DFT results

Formula  Space group  Case  Theory  Workfunction [eV]
Li4Pt3Si  R32  (10-10) surface  r2SCAN  3.65